α-quartz germanium dioxide, Pd interstitial migration, charge state 0 | HSE06 (remark: this method missed its lab check) | ΔEm ([0 0 1] direction) 0.37 eV
(100) Ba2LaBiO6 surface (C2/m, monoclinic), terminated by O over 2 Ba, from the bulk band edges | HSE06 | valence band maximum below the vacuum level 5.11 eV
(10-10) CaAl2Ge2O8 surface (P-3, trigonal), terminated by a half-occupied layer of CaO2 over AlGeO, from the bulk band edges | HSE06 | conduction band minimum below the vacuum level 2.40 eV
Sc4In2O9 (P-3c1, trigonal), Mg dopant on an In site | r2SCAN with HSE06 band edges (remark: further charges may be stable) | (0/-1) acceptor level above the valence band 0.96 eV | (0/-1) acceptor level below the conduction band 4.47 eV
Li2RhF6 (lithium hexafluororhodate(IV)) (P42/mnm, tetragonal), neutral vacant Rh site, Rh-rich | r2SCAN | change in net magnetisation 3 Bohr magnetons
HfZrO4 (Pc), La on Hf's site next to La on Hf's site, an ordered alloy | HSE06 (remark: the host may rearrange around La_Hf–La_Hf(+2); La_Hf–La_Hf can rearrange into a lower defect; the host may rearrange around La_Hf(+2)) | Eb (positive if bound) for Fermi level at the host's own trapped hole's level 0.30 eV
Sn2OF5 (C2/m), (001) surface, ending in half a plane of Sn over F | r2SCAN | surface energy γ 0.30 J m⁻²
Ag2HgGeS4 (Pc, monoclinic), Ge-on-Hg antisite, in the growth that favours it most | r2SCAN with HSE06 band edges (remark: further charges may be stable) | defect formation energy at the valence band maximum (q = +2) -0.98 eV | defect formation energy at the valence band maximum (q = +1) -0.10 eV | defect formation energy at the valence band maximum (q = 0) 0.70 eV
β-gallium oxide, N dopant on an O site complexed with an Al dopant on a Ga site | HSE06 (remark: shallow levels aren't counted) | lowest stable charge state -1 e
MgO (Fm-3m), F on O's site next to Sc on Mg's site | HSE06 | Eb (positive if bound) for F_O^+1 + Sc_Mg^+1 → (F_O-Sc_Mg)^+2 -0.72 eV | Eb (positive if bound) for F_O^+1 + Sc_Mg^0 → (F_O-Sc_Mg)^+1 0.02 eV | Eb (positive if bound) for F_O^+1 + Sc_Mg^0 + e⁻ → (F_O-Sc_Mg)^0 0.18 eV
(101) V6Ga2C surface (I4/mmm, tetragonal), terminated by V over V2Ga | r2SCAN | vacuum work function 4.33 eV
ZnTiN2 (zinc titanium nitride) (P3m1, trigonal), (11-20) face, terminated by ZnTiN2 over ZnTiN2, from the bulk band edges | HSE06 | valence band maximum below the vacuum level 4.84 eV
(001) Zr8O3N surface (C2/m, monoclinic), terminated by a half-occupied layer of O over 2 Zr | r2SCAN | surface energy γ 1.81 J m⁻²
(11-2) ordered Hf0.75Zr0.25O2 surface (P-1, triclinic), terminated by 2 O over 2 O and 2 O | r2SCAN | shift of the outer O atoms toward the vacuum, relative to the slab midplane 0.00 Å
(10-10) Zr2N2S surface (P-3m1, trigonal), terminated by a half-occupied layer of S over ZrN | r2SCAN | shift of the outer S atoms toward the vacuum, relative to the slab midplane 0.41 Å
(10-11) LaIr3 surface (R-3m, rhombohedral), terminated by a half-occupied layer of La over Ir | r2SCAN | directionally averaged tensile surface stress 3.9 N/m
A-type lanthanum oxide, Zr dopant on a La site complexed with a Si dopant on a La site | PBE0 (remark: the host may rearrange around Si_La–Zr_La(0)) | Eb (positive if bound) for Si_La^-1 + Zr_La^+1 → (Si_La-Zr_La)^0 0.72 eV
(110) Mn2FeGe surface (F-43m, cubic), terminated by Mn2FeGe over Mn2FeGe | r2SCAN | site-projected magnetic moment of the outermost Mn atoms 3.72 Bohr magnetons | site-projected magnetic moment of the outermost Fe atoms 2.77 Bohr magnetons
(110) half-Heusler ErPtBi surface, terminated by ErPtBi over ErPtBi | r2SCAN | directionally averaged tensile surface stress 1.3 N/m
Cs2Te2 (Pbam, orthorhombic), Br dopant on a Te site | r2SCAN+rVV10 with HSE06 band edges | no. of unpaired electrons for defect charge +1 0.00 | no. of unpaired electrons for defect charge 0 1 | no. of unpaired electrons for defect charge -1 0.00
CuHg2BS4 (I-4), self-trapped electron | r2SCAN (remark: no self-trapped carrier was found) | self-trapping energy EST 0.00 eV
zinc-blende aluminum arsenide, Be dopant on an Al site complexed with a Be dopant on an Al site | HSE06 | Eb (positive if bound) for Fermi energy at the valence band edge 0.34 eV | Eb (positive if bound) for Fermi energy at mid-gap -0.40 eV | Eb (positive if bound) for Fermi energy at the conduction band edge -0.40 eV | Eb (positive if bound) for neutral pair from neutral constituents 0.34 eV
alpha-quartz silica (P3221, trigonal), vacant Si site complexed with an As dopant on a Si site | HSE06 (remark: As_Si–v_Si(+1) may not be converged) | μ_spin(q = +1) 2 Bohr magnetons
Li2HPO3·H2O (P21/c, monoclinic), Cl dopant on an O site, site 4e at 0.26 0.14 0.25 | HSE06 | (+1/-1) transition level above the valence band 3.97 eV | (+1/-1) transition level below the conduction band 3.94 eV